First-principles data

## (0001)-oriented β-Si3N4 with surface concentrations of 6.0 × 10¹⁴ NH2/cm² and 6.0 × 10¹⁴ NH/cm², C atom (in C5MoO5; bonded to O and Mo; C-O 1.15 Å, C-Mo 2.04 Å; one of 4 alike) of the adsorbed product of the step Mo(CO)6 → Mo(CO)5* + CO, areal coverage of 0.67 per square nanometer
r²SCAN ΔSCF on r²SCAN+rVV10 geometries results
remark: its lab check passed, but had no case like this; the product may have lower forms
C 1s core-level binding energy (CLBE, from the surface's pre-adsorption vacuum level, aligned to one measured peak): 290.84 eV

## α-cristobalite SiO2(101) slab with single (Q3) silanols at a coverage of 4.9 nm⁻², C atom (bonded to 3 H and C; 1.4 Å above the adsorbate-free surface's top heavy atom; one of 2 alike) of intact adsorbed InEt3, areal coverage of 0.61 per square nanometer
PBEsol ΔSCF on r²SCAN+rVV10 geometries results
remark: its lab check passed, but had no case like this
C 1s core-level binding energy (CLBE, from the surface's pre-adsorption vacuum level, aligned to one measured peak): 289.35 eV

## bare Si0.5Ge0.5(100), with buckled dimers (p(2×2)), C atom (in C3H9Si; bonded to 3 H and Si; one of 3 alike) of reacted SiMe3Cl (split into C3H9Si (on Ge) and Cl (on Si)), coverage 0.82 per nm²
PBEsol ΔSCF on r²SCAN+rVV10 geometries results
remark: its lab check passed, but had no case like this; one random arrangement of the alloy; other products may be lower
C 1s core-level binding energy (CLBE, from the surface's pre-adsorption vacuum level, aligned to one measured peak): 288.94 eV

## gaseous pentamethylcyclopentadiene (C5Me5H), C atom (bonded to 3 H and C; C-C 1.49 Å; the higher in binding energy of 2 such; one of 2 alike), isolated, in vacuum
r²SCAN ΔSCF on r²SCAN+rVV10 geometries results
C 1s ionization potential (IP, relative to vacuum, aligned to one experimental line): 290.36 eV
ΔBE(C 1s) vs. gas-phase CH4 (reference C bonded to 4 H): -0.48 eV
C 1s CLS in the initial-state approximation, relative to C bonded to 4 H in an isolated CH4 molecule: 0.30 eV
screening term in ΔEB(C 1s) relative to C bound to 4 H in CH4(g): -0.78 eV

## clean (0001) surface of ruthenium, C atom (bonded to 2 H, N and C; one of 2 alike) of intact adsorbed trimethyl(pyrrolidino)silane, areal coverage of 0.99 per square nanometer
PBEsol ΔSCF on r²SCAN+rVV10 geometries results
remark: its lab check passed, but had no case like this
binding energy of the C 1s photoemission line (zero at the Fermi level, calibrated using one measured line): 285.49 eV

## Si-terminated bare CoSi2(111) surface (outermost trilayer Si-Co-Si), C atom (bonded to H and C, and to Si and Co of the surface; one of 2 alike) of intact adsorbed C2H2, areal coverage of 0.91 per square nanometer
r²SCAN ΔSCF on r²SCAN+rVV10 geometries results
remark: its lab check passed, but had no case like this
binding energy of the C 1s photoemission line (zero at the Fermi level, calibrated using one measured line): 283.33 eV

## clean (111) surface of copper, C atom (bonded to 4 C) of intact adsorbed tBuCOOH, areal coverage of 1.14 per square nanometer
RPBE ΔSCF on r²SCAN+rVV10 geometries results
remark: its lab check passed, but had no case like this; the hole is probably overscreened in this small cell; a charge-transfer final state, so the main line may lie higher
binding energy of the C 1s photoemission line (zero at the Fermi level, calibrated using one measured line): 286.04 eV

## RuAl(110) (clean surface), C atom (in C5CrO5; bonded to O and Cr, and to 2 Ru of the surface) of reacted Cr(CO)6 (split into C5CrO5 (on Al and Ru) and CO (on Al and Ru)), areal coverage of 1.00 per square nanometer
PBEsol ΔSCF on r²SCAN+rVV10 geometries results
remark: its lab check passed, but had no case like this; other products may be lower
binding energy of the C 1s photoemission line (zero at the Fermi level, calibrated using one measured line): 285.42 eV

## clean (110) surface of molybdenum, C atom (bonded to H, O and C, and to 2 Mo of the surface) of intact adsorbed butanal, areal coverage of 0.89 per square nanometer
r²SCAN ΔSCF on r²SCAN+rVV10 geometries results
remark: its lab check passed, but had no case like this
binding energy of the C 1s photoemission line (zero at the Fermi level, calibrated using one measured line): 285.50 eV

## clean C54-TiSi2(001), C atom (bonded to 3 H and C) of intact adsorbed EtSH, areal coverage of 0.64 per square nanometer
PBEsol ΔSCF on r²SCAN+rVV10 geometries results
remark: its lab check passed, but had no case like this; the thin slab distorts; the surface is metastable, as it has a lower form; the hole is probably overscreened in this small cell; a charge-transfer final state, so the main line may lie higher
binding energy of the C 1s photoemission line (zero at the Fermi level, calibrated using one measured line): 286.16 eV

## bare Rh(111), C atom (bonded to 3 H and Al, and to Rh of the surface; one of 2 alike) of intact adsorbed AlHMe2, coverage 1.01 per nm²
r²SCAN ΔSCF on r²SCAN+rVV10 geometries results
remark: its lab check passed, but had no case like this; at best metastable, as a reacted form is lower
binding energy of the C 1s photoemission line (zero at the Fermi level, calibrated using one measured line): 283.63 eV

## Ir(111) with a quarter monolayer of O adsorbed at fcc hollows in a (2×2) pattern, C atom (in C4H10AlO; bonded to 3 H and Al) of reacted AlMe2(OiPr) (split into C4H10AlO (on Ir and O) and CH3 (on O)), areal coverage of 0.98 per square nanometer
RPBE ΔSCF on r²SCAN+rVV10 geometries results
remark: its lab check passed, but had no case like this; other products may be lower
binding energy of the C 1s photoemission line (zero at the Fermi level, calibrated using one measured line): 283.13 eV